Simulation summary

[ωB97M-V//ωB97X-D3(BJ)] gaseous ZrBr, name: zirconium monobromide (remark: not checked against measurements): vertical electron detachment energy of the anion = 1.21 eV
[r2SCAN meta-GGA] W (space group Im-3m, no. 229), Hf_W at the unstable stacking fault along the 1/2[1-11] slip path on (110): Bader charge on Hf at the site closest to the fault plane = 1.29 e, distance between hafnium and its closest atom, for Hf on the site nearest the fault plane = 2.796 Å, Bader charge on Hf in the bulk-like region far from the fault = 1.30 e, nearest-neighbor distance of Hf far from the fault = 2.786 Å, relaxation volume far from the fault = 3.6 Å^3
[r2SCAN meta-GGA] TaN (space group P-6m2, no. 187), Si impurity, chemical potentials bounded by the elemental phases or spontaneous vacancy formation, competing compounds not considered (remark: this method missed its lab check; may not be converged with the cell's size; this route is in doubt): Ta-rich equilibrium activation enthalpy of diffusion via V_N, with its most stable site as the zero of energy = 6.60 eV, equilibrium activation energy for diffusion by the N vacancy mechanism, relative to its most stable site (N-rich limit) = 13.80 eV
[r2SCAN meta-GGA] amorphous multicomponent oxide with In, Ga and Zn cations in a mole ratio of 2:2:1, In atom (bonded to 6 O; 2.69 Å from the defect) at interstitial H (charge +1; as a hydroxyl; nearest metals Zn at 2.4 Å, Zn at 2.4 Å, In at 2.7 Å, In at 3.4 Å and Ga at 3.5 Å) (remark: such values missed their lab check, which had only other elements; a learned potential made the glass; the sign means little, as η is near 1): QCC C_Q for In-115 = -131 MHz, quadrupolar asymmetry parameter ηQ = 0.90
[r2SCAN+rVV10] hydroxylated monoclinic ZrO2(-111), with 2.3 terminal OH, 2.3 bridging OH and 2.3 H2O per nm², reaction O-H* + SiMe3(NMe2) → O-SiMe3* + HNMe2 (first ligand exchange), in-plane supercell area of 1.33 nm²: ε_HOMO of the starting slab relative to the vacuum level = -6.65 eV, slab ε_LUMO referenced to the vacuum level (before reaction) = -2.17 eV, E_HOMO − E_vac of the slab after the reaction step with any gaseous product removed = -6.38 eV, E_LUMO of the reacted slab vs. vacuum (any gas-phase product removed) = -1.91 eV
[r2SCAN-D4//ωB97X-D3(BJ)] the gas-phase ion-pair formation e⁻ + TiF2(NMe2) → TiF(NMe2)⁺ + F⁻ + e⁻ (remark: not checked against measurements): thermochemical onset at 0 K = 9.88 eV
[r2SCAN meta-GGA] F occupying the oxygen site in a-InGaZnO4 cooled from the melt at 270 K/ps, charge: +1, species: fluoride, F neighbors: Ga 1.88 Å, Zn 2.20 Å, Zn 2.45 Å (remark: a learned potential made the glass): highest defect-mode frequency in the harmonic, fixed-host approximation = 422 cm-1, AIM charge q(F) of that atom = -0.79 e
[HSE06 on r2SCAN geometries] non-crystalline In-Ga oxide of metal composition In:Ga = 1:5, O atom (bonded to 1 In and 2 Ga; to 2 In and 2 Ga without the defect; 2.20 Å from the defect) at an O vacancy holding one H (charge -1; as H on metal; the missing O was bonded to 1 In and 3 Ga; nearest metals Ga at 1.5 Å, Ga at 2.1 Å, Ga at 2.1 Å, In at 2.3 Å and In at 3.5 Å) (remark: such values missed their lab check; a learned potential made the glass; metals trap two of the electrons, and in HSE06 such forms are almost never as stable as charge +1): ¹⁷O C_Q = 3.18 MHz